Within HSE06-D3//r2SCAN+rVV10, benzaldehyde adsorbed on α-cristobalite SiO2(101) with 2.4 OSiMe3 and 2.4 OH per nm² (molecular adsorbate, areal density 0.61 nm⁻²) (remark: not checked against measurements; distant slab atoms move, so it may depend on the cell's size; one of several forms of this termination; at best metastable, as a reacted form is lower in r2SCAN+rVV10) is found to have an adsorption energy (negative if bound) of -0.81 eV.
SiCl2 adsorbed on Ni/Si-terminated NiSi(111) was studied in r2SCAN+rVV10//rev-vdW-DF2 (remark: the same calculation in rev-vdW-DF2 missed its lab check), where its adsorption energy E$_{ads}$ (negative = bound) equals -2.80 eV and its formation energy E$_{f}$ with respect to gaseous HCl, SiH$_{4}$ and H$_{2}$ equals -2.71 eV.
CO adsorbed on amorphous Al2O3 with 7.2 OH per nm² (coverage 0.90 per nm², intact) was studied in rev-vdW-DF2//r2SCAN+rVV10 (remark: not checked against measurements; one small patch, and a learned potential made the glass; the surface is metastable, as it has a lower form), where its adsorption energy (negative if bound) equals -0.35 eV.
Ti(OiPr)4 adsorbed on a free monolayer of h-BN (molecular adsorbate, areal density 0.74 nm⁻²) was studied in rev-vdW-DF2//r2SCAN+rVV10 (remark: not checked against measurements), where its adsorption energy (negative if bound) equals -0.83 eV.
MeOH adsorbed on amorphous Si2N2O with 1.7 NH2, 3.4 OH and 3.4 NH per nm² (molecular adsorbate, areal density 0.85 nm⁻²) was studied in HSE06-D3//r2SCAN+rVV10 (remark: not checked against measurements; one small patch, and a learned potential made the glass; the surface is metastable, as it has a lower form), where its adsorption energy (negative if bound) equals -0.93 eV.
Within ωB97M-V//r2SCAN+rVV10, TaCl5 adsorbed on AlN(0001), with NH2 on three in four of the top Al atoms and NH3 on the rest (coverage 1.00 per nm², intact) (remark: not checked against measurements; the slab has an unscreened polarization field) is found to have an adsorption energy (negative if bound) of -0.75 eV.
Within RPBE, H$_{2}$S on unpassivated TiN(100) (molecular adsorbate, areal density 0.86 nm⁻²) (remark: the same calculation in r2SCAN+rVV10 missed its lab check; the program warned about an electronic state) is found to have an adsorption energy (negative if bound) of -0.08 eV.
Within r2SCAN+rVV10, SiH(NMe2)3 adsorbed on hydroxylated hexagonal La2O3(0001), with 10.0 OH per nm² (molecular adsorbate, areal density 0.83 nm⁻²) (remark: not checked against measurements; one of several forms of this termination; the surface is metastable, as it has a lower form) is found to have an adsorption energy (negative if bound) of -0.94 eV.